Task: estimate the HSE06 hybrid DFT result for a neutral Ge antisite on the Sn site (site 1 of 3) in hexagonal Ge1 Sn1 (P-6m2, no. 187) (36-atom cell, Ge-rich) (remark: doubtful: it includes the strain energy of another functional's geometry).
Answer: formation energy E_f 0.23 eV

Q: What does r2SCAN meta-GGA give for Os substituting for Fe (next to 7 Fe, 3 Ni and 4 P) in Fe2NiP (P1) (1 in 16)?
A: The energy of substitution is 0.53 eV.

Task: estimate the r2SCAN meta-GGA result for a neutral vacancy on the Sc sublattice (site 2 of 3) in tetragonal Mg1 Pt4 Sc5 (P4/mmm, no. 123) (40-atom cell, from the pure elements) (remark: doubtful: a label or description may not fit the structure that was computed).
Answer: formation energy E_f 1.91 eV

Task: estimate the SCAN result for a neutral vacancy on the Ba sublattice (site 2 of 2) in trigonal Ba3 O9 Sn1 Ti2 (P-3m1, no. 164) (30-atom cell).
Answer: theoretical largest eigenvalue gap in the neighborhood of the Fermi level 1.747 eV and theoretical E_gap (HOMO-LUMO) 0.000 eV